Computed values

Crystal	Symmetry	Case	Method	Remark	Result
Ag2SnAsSe4	P1	neutral selenium vacancy defect (next to 3 Ag, 1 As and 2 Sn), 32 atoms per supercell, pure elements as reference	PET-MAD-S 1.6 (machine-learned potential)	-	defect formation enthalpy ΔH_f 0.7 eV
Li5PS	P4/mmm	neutral sulfur vacancy defect, 56 atoms per supercell, pure elements as reference	MACE-MPA-0 (machine-learned potential)	-	defect formation enthalpy ΔH_f 4.7 eV
InGaSe3	P21/m	sheet, 4 layers	DFT-LDA	-	electron affinity (EA) 5.2 eV
Zr4C2NO	R-3m	neutral oxygen vacancy defect, 32 atoms per supercell, pure elements as reference	r2SCAN+D3(BJ)	-	defect formation enthalpy ΔH_f 5.2 eV
CaRh2GaSi	P4/nmm	substitutional thallium impurity at the gallium site, 1 in every 6 substituted	GGA-PBEsol	doubtful: it relaxed to a cell whose proportions differ from the given one's by over 8%	substitutional energy 1.4 eV
Sr2ZnO3(0 0 1) slab	C2/c	17.7 Å thin film	DFT-LDA	-	calculated VBM–CBM gap 2.1 eV
SrCaSi	F-43m	-	HSE12s	-	calculated VBM–CBM gap 0.8 eV
K2Cr2O7	C2/c	V substituting for Cr, 1 in 8	r2SCAN meta-GGA	-	substitutional energy -0.2 eV